Compound & Space group & System & Theory & Remark & Result \\
\hline
the gas-phase protolysis SnCl4 + PH3 → Sn(PH2)Cl3 + HCl & - & - & PW6B95-D3(BJ)//ωB97X-D3(BJ) & - & H(products) − H(reactants) at 298 K 21.3 kJ mol⁻¹ \\
isolated Hf adatom at a close-packed step edge of Rh(100) & - & - & transition-state theory on PBEsol & the same calculation in r2SCAN+rVV10 missed its lab check on barriers & rate constant k(25 °C) per path for hops along the step's lower edge 46 s⁻¹; rate constant k(100 °C) per path for hops along the step's lower edge 6700 s⁻¹; rate constant k(250 °C) per path for hops along the step's lower edge 1.9e+06 s⁻¹; rate constant k(400 °C) per path for hops along the step's lower edge 4.5e+07 s⁻¹ \\
BCl3 adsorbed on GaN(0001), with three Cl for every four top Ga atoms & - & coverage 0.95 per nm², intact & rev-vdW-DF2//r²SCAN+rVV10 & not checked against measurements; distant slab atoms move, so it may depend on the cell's size; the slab has an unscreened polarization field & E_ad (negative values indicate attraction to the surface) -0.28 eV \\
ZnInGaO4 & R3m & interstitial As, ordered model, charge +3 & DFT-PBEsol & its small supercell probably lowers the symmetry; rough, as an atom is too loosely held to be harmonic & force constant k of the As–O stretch (3 nearest O atoms) 10.2 eV/Å²; force constant k of the As–Zn stretch (3 nearest Zn atoms) 5.8 eV/Å²; k_stretch(As–O) for the 4th nearest O 0.3 eV/Å² \\
interstitial N at the Σ5 (310)[001] symmetric tilt grain boundary in bcc Mo & - & N at one atom per 0.31 nm² of GB, loading along the GB normal at 0 K, no Poisson relaxation, 52-site bicrystal cell, narrowest dimension 5.2 Å, GB separation 13 Å, strain from clean bicrystal length L_0, σ > 0 in tension & RPBE & a rearranged structure's, as it has already given way in part & normal stress under 9% tensile strain 19.7 GPa; normal stress under 12% tensile strain 24.0 GPa; normal stress under 12.75% tensile strain 24.2 GPa \\
isolated TiO2(101) slab of 4 cation layers cleaved from bulk anatase (I41/amd) & - & 2×1 cell, 1 × (3 O replaced by 2 N) on each face per 39 Å² cell & PBEsol on r²SCAN+rVV10 geometries & not checked against measurements; these methods wrongly put other TiO2 phases below rutile & E_rel (ref. bulk P42/mnm rutile + free NH3 + free H2O, T = 0 K) 690.1 meV per cation; bulk energy difference ΔE (parent crystal minus P42/mnm rutile) -63.4 meV per cation \\
m-ZrO2 (-111) slab in vacuum (P21/c, 6 cation layers) & - & 2×1 surface cell, unpassivated surfaces, 2 Y_Zr and 1 V_O per 89 Å² supercell, dopants in the central layers of the slab & r²SCAN+rVV10 & not checked against measurements; the k-mesh can miss a band edge & ionisation energy on the higher-vacuum-level side 6.85 eV; ionisation potential referenced to the lower of the two faces' vacuum levels 6.71 eV; χ (face with higher E_vac) 3.05 eV; electron affinity (EA) on the lower-vacuum-level side 2.90 eV; calculated energy gap (counting any surface states) 3.8 eV \\
ordered Hf0.5Zr0.5O2 & Pc & substitutional Y on the Zr site, polar orthorhombic phase, Hf and Zr in alternate (001) planes, charge +1, spin 1, about C1 symmetry, nucleus: Y with 8 O at 2.14 to 3.04 Å, part of the defect, 2.38 Å from the atom with the most spin & DFT-HSE06 & a lower, rearranged state exists & spin density integrated over the atom's Voronoi cell -0.005 electrons; s-projected spin magnetization within the atom's PAW sphere -0.001 electrons; N_p↑ − N_p↓ in the atom's PAW sphere -0.002 electrons; d-projected spin magnetization within the atom's PAW sphere -0.008 electrons; f-electron spin density integrated over the atomic PAW sphere 0.001 electrons \\
alpha-Al2O3 & R-3c & interstitial Au, in the lowest form on its migration path & DFT-PBEsol & not checked against measurements & defect relaxation volume in charge state +1 at E_F = E_VBM 23.8 Å³; V_rel (q = +1, E_F = CBM) 32.0 Å³ \\
parallel-stacked WSi2N4 bilayer on the sliding path from AbBcBbA BcCaCcB to AbBcBbA CaAbAaC stacking & - & strain: +4% biaxial, stacking order: bottom → top, anions: uppercase & r²SCAN+rVV10 & not checked against measurements & strained lattice constant a (fixed at the isolated layer's value at this strain) 3.011 Å; shift in the vacuum electrostatic potential step, Δ(V_above − V_below) -410.1 mV; switchable 2D polarisation (half the magnitude of the change in vertical dipole per unit area) 1.815 pC/m; binding energy per area between adjacent layers 27.30 meV Å⁻²; barrier to relative in-plane translation of the layers 17.43 meV per unit cell; E_barrier/A for interlayer sliding 2.220 meV Å⁻² \\
the aqueous cleavage of the Si-O bond of Si(OH)F2-OSiH3 (a cluster model of SiO2) by water & - & 6 further explicit waters, in pure water, associative path & PBE0-D3(BJ)/SMD//B3LYP-D4 & this method missed its lab check; the change with temperature is unreliable & lg(k/s⁻¹) per bond from Eyring theory in pure H2O at 80 °C 6.7; lg(k/s⁻¹) per bond from Eyring theory in pure H2O at 160 °C 6.1 \\
amorphous In-Zn-O with In:Zn = 1:2 & - & In atom (bonded to 5 O; 3.85 Å from the defect) at an O vacancy holding one H (charge +1; as H on metal; the missing O was bonded to 2 In and 1 Zn; nearest metals Zn at 1.8 Å, In at 2.0 Å, In at 2.3 Å, In at 3.2 Å and Zn at 3.5 Å) & LAK on r²SCAN geometries & such values missed their lab check, which had only other elements; a learned potential made the glass & ¹¹⁵In nuclear quadrupole coupling constant (C_Q) 161 MHz \\